crystal; system; theory; remark; quadrupole coupling C_Q of ⁷¹Ga [MHz]
amorphous InGaZnO4 of low density (4.75 g/cm³); "Ga atom (bonded to 4 O; 2.26 Å from the defect) at interstitial H (charge -1; as a hydroxyl; nearest metals Ga at 2.3 Å, Zn at 2.4 Å, In at 2.6 Å, Zn at 2.9 Å and In at 3.0 Å)"; LAK on r²SCAN geometries; "such values missed their lab check; a learned potential made the glass; metals trap two of the electrons, and in HSE06 such forms are almost never as stable as charge +1"; -18.3